Simulation summary

PBE run on VNb3Ti2N6 (Cm, no. 8), under biaxial strain of -3% in the (001) plane, other dimensions fixed finished: mean distance to the nearest neighbour = 2.059 Å, shortest distance from N to its first shell of neighbours = 2.014 Å, longest distance from N to its first shell of neighbours = 2.255 Å
PBE run on Al3Ga2InN6 (Cm, no. 8), +2.25% shear, axes [010] and [100] finished: mean distance to the nearest neighbour = 1.937 Å, shortest distance from In to its first shell of neighbours = 2.101 Å, longest distance from In to its first shell of neighbours = 2.151 Å
r²SCAN run on GeC5Si2 (Cm, no. 8), under uniaxial strain of +2% in the [100] direction, other dimensions fixed finished: mean distance to the nearest neighbour = 1.754 Å, shortest distance from C to its first shell of neighbours = 1.587 Å, longest distance from C to its first shell of neighbours = 2.021 Å
PBEsol run on SrZrO3 (Imma), +1.2% shear strain between [010] and [001] finished: mean distance to the nearest neighbour = 2.165 Å, shortest distance from Zr to its first shell of neighbours = 2.085 Å, longest distance from Zr to its first shell of neighbours = 2.094 Å
PBEsol run on tin monosulfide (SnS), nanosheet finished: mean distance to the nearest neighbour = 2.556 Å, height between the outermost atoms = 2.844 Å, lattice constant a = 4.035 Å, lattice constant b = 4.086 Å, mean distance from the Sn site to its 3 nearest neighbours = 2.701 Å
PBEsol run on VLiK2S4 (Fddd, no. 70), under biaxial strain of +2% in the (001) plane, other dimensions fixed finished: mean distance to the nearest neighbour = 2.462 Å, shortest distance from V to its first shell of neighbours = 2.150 Å, longest distance from V to its first shell of neighbours = 2.150 Å
PBE+D3(BJ) run on MoTiS4 (Pm, no. 6), at the lattice parameters of WMoS4 finished: mean distance to the nearest neighbour = 2.390 Å, mean distance from the Ti site to its 6 nearest neighbours = 2.405 Å
PBEsol run on RbCsGeI6 (F-43m, no. 216), at the lattice parameters of CsRbSnI6 finished: mean distance to the nearest neighbour = 3.052 Å, mean distance from the Ge site to its 6 nearest neighbours = 2.761 Å
PBE run on lead zirconate (PbZrO3) (Amm2, no. 38), +1.12% shear, axes [001] and [010] finished: mean distance to the nearest neighbour = 2.112 Å, shortest distance from Pb to its first shell of neighbours = 2.382 Å, longest distance from Pb to its first shell of neighbours = 2.686 Å
PBE+D3(BJ) run on SnPtS4 (P3m1), -2.4% uniaxial strain along [11-20], other dimensions held finished: mean distance to the nearest neighbour = 2.465 Å, shortest distance from S to its first shell of neighbours = 2.383 Å, longest distance from S to its first shell of neighbours = 2.567 Å
PBE run on LiCa2BiO4 (P4/mmm), on the lattice of LiCa2InO4 finished: mean distance to the nearest neighbour = 2.143 Å, mean distance from the Bi site to its 4 nearest neighbours = 2.043 Å
PBEsol run on ZrTi2N3 (I4/mmm, no. 139), at the lattice parameters of Hf2ZrN3 finished: mean distance to the nearest neighbour = 2.144 Å, mean distance from the Ti site to its 6 nearest neighbours = 2.250 Å
PBE run on Ga3PSb2 (P3m1, no. 156), at the lattice parameters of Ga3AsSb2 finished: mean distance to the nearest neighbour = 2.565 Å, mean distance from the P site to its 4 nearest neighbours = 2.535 Å
PBEsol run on SnLi2N2 (P-3m1, no. 164), +1.12% shear, axes [0001] and [1-100] finished: mean distance to the nearest neighbour = 2.088 Å, shortest distance from Sn to its first shell of neighbours = 2.245 Å, longest distance from Sn to its first shell of neighbours = 2.257 Å
PBEsol run on PtKS6I (P312, no. 149), at the lattice parameters of KNiS6I finished: mean distance to the nearest neighbour = 2.438 Å, mean distance from the Pt site to its 6 nearest neighbours = 2.335 Å
PBE run on ScFeBi2O6 (R3, no. 146), at the lattice parameters of Bi2FeAlO6 finished: mean distance to the nearest neighbour = 2.055 Å, mean distance from the Sc site to its 6 nearest neighbours = 2.085 Å
PBEsol run on ScYSi2O7 (C2, no. 5), under uniaxial strain of +2% in the [100] direction, other dimensions fixed finished: mean distance to the nearest neighbour = 1.738 Å, shortest distance from Sc to its first shell of neighbours = 2.114 Å, longest distance from Sc to its first shell of neighbours = 2.144 Å
PBE run on Sr3HfTi2O9 (P4/mmm), +4.5% shear strain between [100] and [001] (remark: doubtful: the cell may not be fully relaxed) finished: mean distance to the nearest neighbour = 2.128 Å
PBE run on SnHfCa2O6 (Fm-3m, no. 225), at the lattice parameters of Sr2HfSnO6 finished: mean distance to the nearest neighbour = 2.232 Å, mean distance from the Ca site to its 12 nearest neighbours = 2.918 Å
PBEsol run on W3CrC2N2 (Fmm2, no. 42), under biaxial strain of +2.4% in the (001) plane, other dimensions fixed finished: mean distance to the nearest neighbour = 2.166 Å, shortest distance from N to its first shell of neighbours = 2.169 Å, longest distance from N to its first shell of neighbours = 2.233 Å
r²SCAN run on ZrTiO4 (Pmmm), +2% uniaxial strain along [001], other dimensions held finished: mean distance to the nearest neighbour = 2.019 Å, shortest distance from Zr to its first shell of neighbours = 2.064 Å, longest distance from Zr to its first shell of neighbours = 2.116 Å
PBEsol run on beta-SbO2 (C2/c), +1.6% uniaxial strain along [001], other dimensions held finished: mean distance to the nearest neighbour = 2.011 Å, shortest distance from Sb to its first shell of neighbours = 1.996 Å, longest distance from Sb to its first shell of neighbours = 2.231 Å
PBEsol run on Rb4NCl (C2/m), -3.6% biaxial strain in the (001) plane, other dimensions held finished: mean distance to the nearest neighbour = 2.865 Å, shortest distance from N to its first shell of neighbours = 2.760 Å, longest distance from N to its first shell of neighbours = 2.860 Å
PBEsol run on NiPt2Fe (P4/mmm, no. 123), under biaxial strain of +3% in the (110) plane, other dimensions fixed finished: mean distance to the nearest neighbour = 2.691 Å, shortest distance from Pt to its first shell of neighbours = 2.691 Å, longest distance from Pt to its first shell of neighbours = 2.775 Å